Simulation summary

TaNb2Ru3GeSi2 (Amm2) / optB88-vdW (remark: doubtful: it includes the strain energy of another functional's geometry) / ΔH_mix relative to Ta3Ru3GeSi2 (P-62m) and Nb3Ru3GeSi2 (P-62m) -1.257 meV atom⁻¹